Simulation summary

Within optB88-vdW on rev-vdW-DF2 geometries, an ordered monolayer of the amine C12H27N (R-NH2 → RNH2*, R = dodecyl) on bare Ni(111) surface (areal density 4.81 nm⁻², 1-molecule supercell) (remark: not checked against measurements; uncertain by about 0.2 μB) is found to have a Δμ_spin of the ferromagnetic slab (coated − uncoated) of -0.2 μB per molecule.
Within BEEF-vdW on rev-vdW-DF2 geometries, an ordered monolayer of the alkyne C8H6 (R-C≡CH → RCC* + ½ H2, R = phenyl) on bare Co(0001) surface (areal density 4.76 nm⁻², 2-molecule supercell) (remark: not checked against measurements; uncertain by about 0.2 μB) is found to have a Δμ_spin of the ferromagnetic slab (coated − uncoated) of -1.5 μB per molecule.